DFT results

At the HSE06 level, Ag2ScGaSe4 [I-4] shows a formation energy of -0.87 eV/atom.

At the RPA@r²SCAN level, ZrAuIn [F-43m] shows a formation energy of -0.51 eV/atom.

At the MACE-MPA-0 (machine-learned potential) level, PbCu2O3 [Cmmm] shows a formation energy of -0.80 eV/atom.

According to LDA, SnPtS4 [P2/m] has a formation energy of -0.34 eV/atom.

According to PET-MAD-S 1.6 (machine-learned potential), In4Sn2TeS [I-4] has a formation energy of -0.24 eV/atom.

According to optB88-vdW, CsBaBr3 [I4/mcm] has a formation energy of -2.36 eV/atom.

According to PET-OMat-S (machine-learned potential), Cu2AlGaCl8 [C2] has a formation energy of -1.23 eV/atom.

At the PBEsol level, K2SrCdCl6 [Fm-3m] shows a formation energy of -1.85 eV/atom.

According to optB88-vdW, ScTiCu4Al2 [P4/mmm] has a formation energy of -0.39 eV/atom.

At the WC level, K4CdAs2 [R-3m] shows a formation energy of -0.47 eV/atom.

According to r2SCAN, Y2Se3 [C2/c] has a formation energy of -2.19 eV/atom.

According to HSE06, ZnAl2GeN4 [Pm] has a formation energy of -0.83 eV/atom.

At the r2SCAN level, Hf2CuPd [Fm-3m] shows a formation energy of -0.33 eV/atom.

According to HSE06+D3(BJ), AgAuN4Te2 [P-1] has a formation energy of 0.13 eV/atom.

According to r2SCAN, Ga7NP6 [I-4m2] has a formation energy of -0.44 eV/atom.

At the HSE06 level, Mn2Ge2STe3 [R3m] (remark: not the ground state) shows a formation energy of -0.38 eV/atom.

At the PET-MAD-S 1.6 (machine-learned potential) level, Mg2LaYSc2Pt4 [C222] shows a formation energy of -1.06 eV/atom.

According to LDA, Zn2Sn2BiP2As [C2] has a formation energy of -0.07 eV/atom.

At the r²SCAN+D4 level, Cs3KAu2AsP [Pm] (remark: doubtful: it includes the strain energy of another functional's geometry) shows a formation energy of -0.56 eV/atom.

At the RPA@r²SCAN level, VMo5 [Cmmm] shows a formation energy of -0.09 eV/atom.

At the r2SCAN level, BaAgZnAl2 [Imm2] shows a formation energy of -0.23 eV/atom.

At the rVV10 level, Ge2Y2S5 [P-3m1] shows a formation energy of -1.37 eV/atom.

According to r²SCAN+D4, lanthanum orthoantimonate [C2/c] has a formation energy of -2.59 eV/atom.

At the r2SCAN level, YCrO3 [R-3c] (remark: not the ground state) shows a formation energy of -3.15 eV/atom.